With LAK on r²SCAN geometries, we obtain for a Ga atom (bonded to 5 O; 3.86 Å from the defect) at an O vacancy (charge +2; the missing O was bonded to 1 In and 3 Zn; nearest metals Zn at 2.0 Å, In at 2.2 Å, Zn at 2.4 Å, Zn at 2.7 Å and Zn at 3.3 Å) in InGaZnO₄ in the amorphous phase (remark: such values missed their lab check; a learned potential made the glass; includes a lasting rearrangement of the glass) a C_Q(⁷¹Ga) of 5.8 MHz.